DFT results

formula	space group	functional	result
TiPO3F3	R3, rhombohedral	r2SCAN+rVV10	volume 15.9 Å³ per atom
AsTe	C2/m	vdW-DF-cx	density 6.20 g/cm³; energy above competing phases 81 meV/atom; states at Fermi level 0.31 per eV per atom